## ordered Si2.5Ge0.5C2 (space group R3m)
PBEsol results
remark: doubtful
D(E) averaged from about 0.2 eV below to about 0.2 eV above EF: 0.128 states/eV per atom